Simulation summary

Formula  Symmetry  Method  Density ρ [g/cm^3]  Decomposition energy (negative if stable) [meV atom⁻¹]  E<sub>coh</sub> per atom [eV atom⁻¹]
Ba3ScRuO6  R-3c  DFT-r2SCAN  6.38  28  5.79